orthorhombic Rh$_{2}$Si in Pnma (0.2 at.% Si-rich) was studied in RPBE + transition-state theory with r²SCAN vibrations (remark: the same calculation in r2SCAN missed its lab check on diffusion in compounds; a lower path may exist), where its Arrhenius activation energy of the a-axis net-transport diffusion coefficient (not the tracer one) of Rh at 300 °C equals 1.44 eV, its log10 D_Rh (cm²/s) at 100 °C, ∥ a, net transport, not tracer equals -24.2, its log10 D_Rh (cm²/s) at 300 °C, ∥ a, net transport, not tracer equals -17.4 and its log10 D_Rh (cm²/s) at 400 °C, ∥ a, net transport, not tracer equals -15.5.
Within PBEsol + transition-state theory with r²SCAN vibrations, orthorhombic RhSi in Pnma (no deviation from stoichiometry) (remark: the same calculation in r2SCAN missed its lab check on diffusion in compounds; a lower path may exist) is found to have an E$_{a}$ of the net-transport (non-tracer) diffusivity of Rh along b at 300 °C of 4.03 eV, a log10 D_Rh (cm²/s) at 100 °C, ∥ b, net transport, not tracer of -54.1, a log10 D_Rh (cm²/s) at 300 °C, ∥ b, net transport, not tracer of -35.1 and a log10 D_Rh (cm²/s) at 400 °C, ∥ b, net transport, not tracer of -29.8.